Within TASK, a near-interface O vacancy complexed with 2 H atoms at a-HfO2/monolayer WS2 (d_int = 1.1 Å (in a-HfO2, from interface #1)) (remark: one site in one model; one charge is only metastable; the passivant doesn't stay bonded at the defect; the same calculation in HSE06 missed its lab check) is found to have a CTL (+3/+2) referenced to the VBM of single-layer WS2 of -0.13 eV.